MgCd2ZnSe4 (Pmm2)
functional: PET-MAD-S 1.6+D3(BJ) (machine-learned potential)
compression modulus: 53 GPa